Calculated properties

crystal; space group; case; method; remark; result
YSc2AlO6; R3; neutral aluminum vacancy, 40 atoms per supercell; hybrid DFT (HSE06); -; "mean outward displacement of first-shell atoms from the defect site 0.306 angstrom; maximum host-atom displacement Δr_max 0.536 angstrom"
Pd2Ni6N; Fm-3m; (1 1 1) slab, 8.4 Å slab; DFT (r2SCAN); -; density of electronic states g(E) within roughly 0.2 eV on either side of the Fermi level 1.293 states/eV per atom
TaCoNi2; I-4m2; -; DFT (PBEsol); -; bulk modulus 252 GPa
Ta2NbC3; P-3m1; (10-10) slab, 8.2 Å slab; DFT (r2SCAN); -; E_vac − EF 4.20 eV
BaBF5; Pmn21; -; r2SCAN-L; doubtful: it includes the strain energy of another functional's geometry; formation enthalpy -3.45 eV per atom
LaTiPt2Zn; I-4m2; (1 0 0) slab, 4.0 Å slab; DFT (PBEsol); -; E_surf 1.50 J/m^2
Mg2Zn3STe4; R3m; (11-20) slab, 6.4 Å slab; MS0; -; ionization energy 5.47 eV
MgSc5Ni6; Immm; -; DFT (r2SCAN); -; "mass per unit volume 5.434 g cm⁻³; mean distance to the closest neighbouring atom 2.680 angstrom; lattice parameter a 4.430 angstrom; unit cell dimension b 6.252 angstrom; unit-cell edge length c 13.27 angstrom; mean separation ⟨d⟩ between nickel and its 14 closest neighbors 2.890 angstrom"
Sc4As3Te; P63/mmc; Pb substituting for As (site 1 of 2), 1 in 18; BEEF-vdW; -; density of electronic states g(E) within roughly 0.4 eV on either side of the Fermi level 0.316 states/eV per atom
C54 titanium disilicide; -; -; WC; -; density of electronic states g(E) within roughly 0.4 eV on either side of the Fermi level 0.376 states/eV per atom
IrRh5Pt4; P4/mmm; silver replacing rhodium (site 2 of 3), 10% Ag substitution; BEEF-vdW; -; density of electronic states g(E) within roughly 0.4 eV on either side of the Fermi level 1.519 states/eV per atom
Pt2Al; Pnma; tin replacing aluminum, 1 of 8 replaced; optB86b-vdW; doubtful: it includes the strain energy of another functional's geometry; substitution energy E_sub 1.62 eV
Ti17Sn; Cmme; dopants on mutually distant sites; HSEsol; -; density of electronic states g(E) within roughly 0.4 eV on either side of the Fermi level 0.646 states/eV per atom
Ba5V5O14; P-3m1; titanium replacing vanadium (site 2 of 3), 1 of 5 replaced; DFT (r2SCAN); -; "total spin magnetic moment of the cell 6 μ_B; largest local magnetic moment (spin contribution) 1.740 μ_B"
WMoGe4; -; (110) surface slab, approximately 9 Å thick, with Ta on the outermost Mo sites; hybrid DFT (HSE06); -; E_vac − EF 4.15 eV
Fe2PdNi; I4/mmm; (100) surface, 7.2 Å film; DFT (PBEsol); -; E_surf 2.46 J/m^2
Rb2CaZnF6; Fm-3m; neutral fluorine vacancy, 40 atoms per supercell; DFT (LDA); doubtful: the run may have ended in a false, metastable or unconverged electronic or spin state; "calculated widest band gap in the vicinity of the Fermi level 4.027 eV; calculated HOMO-LUMO gap 0.000 eV"
Pt3Zn2; R-3m; -; DFT (LDA); -; calculated energy band gap 0.00 eV
MgTe (magnesium telluride); -; (010) surface slab, approximately 14 Å thick, with S on the outermost Te sites; DFT (PBEsol); -; ionization energy 5.41 eV
La2Rh3GaSi4; P-4m2; neutral native silicon interstitial, 30 atoms per supercell; r2SCAN+SOC; -; density of electronic states g(E) within roughly 0.4 eV on either side of the Fermi level 0.433 states/eV per atom
Ti6C5; -; (110) surface slab, approximately 9 Å thick, with Nb on the outermost Ti sites; HISS; -; calculated energy band gap 0.00 eV
Cs2HgBr; Cmcm; (0 0 1) slab, 5.2 Å slab; DFT (r2SCAN); -; E_surf 0.17 J/m^2
La2MoO6; P21/c; niobium replacing molybdenum, 1 of 4 replaced; r2SCAN-L; -; "total spin magnetic moment of the cell 1 μ_B; largest local magnetic moment (spin contribution) 0.215 μ_B"
Li2RuBr6; P-31m; two-dimensional (2D) nanosheet, layer count 1; r2SCAN+D3(BJ)-ATM; doubtful: the run may have ended in a false, metastable or unconverged electronic or spin state; density of electronic states g(E) within roughly 0.2 eV on either side of the Fermi level 0.497 states/eV per atom